Simulation summary

r2SCAN+rVV10 predicts that tetragonal ordered Mg0.25Hg0.25Cd0.5S in I-42m has a total magnetic moment per atom of 0.00 μB/atom.
r2SCAN, for the best-conducting or the mean polarisation gives cubic Si16C15N in I-43m a lowest plasmon excitation energy (polarization-averaged or polarized along the best-conducting direction) of 1.24 eV.